Computed values

Crystal	System	Functional	Remark	Base-10 logarithm of the equilibrium fractional coverage of the intact adsorbate at 250 °C, without reactions
dried amorphous SiO2 with 1.4 × 10¹⁴ free OH/cm² and strained, exposed surface Si	SiH3Cl adsorbed, 1.45 nm² cell, gas at 10 Pa	transition-state theory on ωB97M-V//r2SCAN+rVV10	not checked against measurements; one patch of a glass that a learned potential made; the slab has a lower form	-7.2
amorphous Si3N4 with 4.3 NH2 and 4.3 NH per 100 Å² of surface	HfI4 adsorbed, 1.16 nm² cell, gas at 10 Pa	transition-state theory on optB88-vdW//r2SCAN+rVV10	not checked against measurements; includes a surface proton's move; one patch of a glass that a learned potential made; the slab has a lower form	0.0